Calculations on the Ge–Zn complex (Ge_In–Zn_In) in c-In2O3 (net charge 0, on 6-fold In (In–O distance 2.18 Å) and 6-fold In (In–O distances 2.13 to 2.23 Å) sites) with r²SCAN (remark: such values missed their lab check) yield a mean initial-state O 1s binding energy shift of 2 atoms at 3.5 Å from the defect centre, relative to the pristine crystal of 0.21 eV, an initial-state O 1s core-level binding energy shift relative to the pristine crystal for an atom 3.6 Å from the defect center of -0.36 eV and an initial-state O 1s core-level binding energy shift relative to the pristine crystal for an atom 5.6 Å from the defect center of 0.16 eV.

With r²SCAN, we obtain for the B–vacancy complex (B_Mg–Va_Mg) in Mg1 O1 (in the q = -1 charge state) (remark: such values missed their lab check) a mean initial-state O 1s binding energy shift of 2 atoms at 1.3 Å from the defect centre, relative to the pristine crystal of 0.85 eV, an initial-state O 1s core-level binding energy shift relative to the pristine crystal for an atom 2.0 Å from the defect center of 1.16 eV, an oxygen 1s initial-state core-level shift (CLS) in binding energy with respect to the pristine crystal, for the one atom with the lower value among 2 inequivalent types 2.7 Å from the center of the defect of -1.15 eV, an initial-state O 1s core-level shift (CLS, binding-energy scale) from pristine bulk for one atom in the shell 2.7 Å from the defect center, higher in value of the shell's 2 site classes of -0.99 eV, an initial-state O 1s core-level binding energy shift relative to the pristine crystal for an atom 2.9 Å from the defect center of -1.19 eV and a mean initial-state O 1s binding energy shift of 2 atoms at 3.3 Å from the defect centre, relative to the pristine crystal of -1.10 eV.